Calculated properties

gas-phase dissociation SiCl2(NMe2) → SiCl(NMe2) + Cl by r2SCAN-D4//ωB97X-D3(BJ) (remark: not checked against measurements) => dissociation energy at 0 K 2.95 eV
gas-phase dissociation Sc(SiMe3)Cl2 → Sc(SiMe3)Cl + Cl by B2GP-PLYP-D3(BJ)//ωB97X-D3(BJ) (remark: not checked against measurements) => dissociation energy at 0 K 5.32 eV